Computed values

- ordered Cd0.75Zn0.25Se in I-42m: Stillinger-Weber (force field) volume 26.4 Å³/atom
- TaV3Zn2C2 in P3m1: PBEsol (remark: doubtful) phonon-limited resistivity at 300 K 95.6 μΩ cm
- KYSe2 in R-3m: PET-OMat-S (machine-learned potential) lowest optical phonon at the zone centre (negative if imaginary) 94.43 cm⁻¹
- ordered Ta0.75Nb0.25N in Pmm2: SevenNet-0 (machine-learned potential) energy of formation -1.02 eV/atom
- CdSnGeZnO4 in Pm: HSE06 calculated band gap 1.53 eV
- Ca2AsPS6 in R3: SG4 (remark: doubtful: it includes the strain energy of another functional's geometry) energy of formation -0.88 eV/atom
- Co3NCl2I in Pm: r2SCAN+rVV10 (remark: doubtful: two programs disagree under rVV10) density 5.098 g/cm³, lattice constant b 3.511 Å, lattice constant c 6.282 Å, β of the conventional cell 91.39 °
- AgAuS2 in C2/m: r²SCAN (remark: without LO-TO splitting) top optical phonon 330 cm-1